Computed values

DFT-r2SCAN run on YIr3P in P4/nmm, No. 129 finished: bulk modulus B = 224 GPa